Computed values

Q: What does RPBE give for diffusion of the pair of substitutional B and a vacancy on Si sites along the (103)[010] symmetric tilt grain boundary in C11b MoSi2 (remark: not checked against measurements)?
A: The segregation energy relative to the same defect in bulk MoSi2 (negative = favourable) is -1.98 eV.